First-principles data

The V_Hf⁰ defect in ordered Hf₀.₅Zr₀.₅O₂ (#115) (under +2.4% of biaxial strain in the (001) plane, 48-atom cell, from the pure elements) was studied in LAK (remark: doubtful: it includes the strain energy of another functional's geometry), where its energy of formation equals 16.82 eV. Within PBE, the V_Ru⁰ defect in GePtRuSi (#4) (32-atom cell, from the pure elements) is found to have an energy of formation of 0.95 eV. A neutral Ge vacancy (site 1 of 6) in SnSiGe2 (Pm) (24-atom cell, from the pure elements) was studied in r2SCAN, where its energy of formation equals 1.47 eV. The V_Si⁰ defect (next to 3 Ge, 1 Mo, 2 Si and 4 W) in GeMoSi₅W₂ (#8) (27-atom cell, from the pure elements) was studied in PBEsol, where its energy of formation equals 2.57 eV. A neutral Cl vacancy (site 2 of 2) in CsRbNi2Cl6 (P-6m2) (30-atom cell, from the pure elements) was studied in PBE, where its energy of formation equals 1.83 eV. The V_Si⁰ defect (next to 1 Ge and 3 Si) in ordered Si₀.₅Ge₀.₃₇₅Sn₀.₁₂₅ (#156) (32-atom cell, from the pure elements) was studied in r2SCAN, where its energy of formation equals 0.95 eV. Within PBEsol, the Sc_Ba⁰ defect in barium scandium tantalum oxide (Ba₂ScTaO₆) (#123) (30-atom cell, from the pure elements) (remark: doubtful) is found to have an energy of formation of 0.68 eV. The V_Ge⁰ defect in Ga₂GeMgN₄ (#82) (40-atom cell, from the pure elements) was studied in PBEsol, where its energy of formation equals 9.08 eV. Within MS2, the Liᵢ⁰ defect in rutile F₂Mn (24-atom cell, Mn-rich) (remark: doubtful: it includes the strain energy of another functional's geometry) is found to have an energy of formation of 0.38 eV. Within MACE-MPA-0 (machine-learned potential), a neutral Si interstitial in Co3NiSi8 (I4/mmm) (24-atom cell, from the pure elements) is found to have an energy of formation of 3.18 eV. The V_Ga⁰ defect (site 2 of 2) in 3R-GaSe (28-atom cell, Se-rich) was studied in LDA (remark: doubtful: it includes the strain energy of another functional's geometry), where its energy of formation equals 1.89 eV. Within PBEsol, a neutral I vacancy in MgScSe2I (I-4m2) (25-atom cell, from the pure elements) is found to have an energy of formation of 3.07 eV. The Oᵢ⁰ defect in ilmenite NaNbO₃ (40-atom cell, from the pure elements) was studied in PBEsol, where its energy of formation equals 0.78 eV. Within PBE, a neutral As interstitial in cubic BAs (F-43m) (32-atom cell, As-rich) is found to have an energy of formation of 7.64 eV. Within PET-MAD-S 1.6 (machine-learned potential), the V_Nb⁰ defect (site 5 of 5) in niobium molybdenum nitride (Nb₇MoN₈) (#25) (32-atom cell, from the pure elements) is found to have an energy of formation of 1.89 eV. A neutral S-on-W antisite (site 3 of 3) in NbW3S7Se (P3m1) (36-atom cell, from the pure elements) was studied in r2SCAN (remark: doubtful: it includes the strain energy of another functional's geometry), where its energy of formation equals 5.87 eV. A neutral Nb vacancy in LuNbO4 (P2/c) (24-atom cell, from the pure elements) was studied in PBEsol, where its energy of formation equals 16.97 eV. The V_Se⁰ defect (site 5 of 5) in Cd₆Se₅Te (#1) (24-atom cell, from the pure elements) was studied in r2SCAN, where its energy of formation equals 3.12 eV. A neutral Sb vacancy in rhombohedral Sb2Se3 (R-3m) (35-atom cell, Se-rich) was studied in r2SCAN+D3(BJ) (remark: doubtful: it includes the strain energy of another functional's geometry), where its energy of formation equals 0.82 eV. The V_Cl⁰ defect (21-fold site) in Ba₂BiCl₂O₄Sb (#38) (30-atom cell, from the pure elements) was studied in PBEsol (remark: doubtful: it includes the strain energy of another functional's geometry), where its energy of formation equals 4.09 eV. The V_Se⁰ defect (site 3 of 3) in ordered CdS₀.₅Se₀.₅ (#156) (36-atom cell, from the pure elements) was studied in PBEsol, where its energy of formation equals 2.63 eV. A neutral P vacancy in Al2NP (R3m) (28-atom cell, from the pure elements) was studied in PBE (remark: doubtful: it includes the strain energy of another functional's geometry), where its energy of formation equals 0.59 eV. Within PET-OMat-S+D3(BJ) (machine-learned potential), a neutral Si vacancy in TiSiO4 (Cmmm) (under -2% of biaxial strain in the (001) plane (on the ordered crystal's own axes), 24-atom cell, from the pure elements) is found to have an energy of formation of 13.04 eV. The V_Si⁰ defect in strontium aluminum silicide (SrAl₂Si₂) (#164) (30-atom cell, from the pure elements) was studied in PBEsol, where its energy of formation equals 1.75 eV. The V_Zn⁰ defect (next to 3 S and 1 Se) in ordered ZnS₀.₅Se₀.₅ (#160) (28-atom cell, from the pure elements) was studied in SevenNet-l3i5 (machine-learned potential), where its energy of formation equals 3.30 eV. Within MACE-MPA-0 (machine-learned potential), the Cᵢ⁰ defect in L12 Ni₃Pt (32-atom cell, Ni-rich) is found to have an energy of formation of 0.61 eV. A neutral Lu vacancy in Lu2Pd2Pb (P4/mbm) (30-atom cell, from the pure elements) was studied in LAK (remark: doubtful: it includes the strain energy of another functional's geometry), where its energy of formation equals 2.05 eV. The V_N⁰ defect (site 1 of 2) in hafnium tungsten nitride (HfWN) (#157) (27-atom cell, from the pure elements) was studied in rSCAN (remark: doubtful: it includes the strain energy of another functional's geometry), where its energy of formation equals 3.33 eV. Within PBE, a neutral Zr vacancy in ZrTiSi2 (Pmc21) (32-atom cell, from the pure elements) is found to have an energy of formation of 3.54 eV. Within LDA, the V_Cl⁰ defect in rock salt AgCl (#225) (32-atom cell, Ag-rich) is found to have an energy of formation of 0.54 eV. Within PBE, the V_Ca⁰ defect (next to 2 C, 6 Ca and 12 Si) in CCa₂Si₃ (#155) (24-atom cell, from the pure elements) is found to have an energy of formation of 2.12 eV. A neutral Al vacancy (next to 8 Al and 4 Ta) in TiWTa4Al18 (Cmmm) (48-atom cell, from the pure elements) was studied in r2SCAN (remark: doubtful: it includes the strain energy of another functional's geometry), where its energy of formation equals 2.59 eV.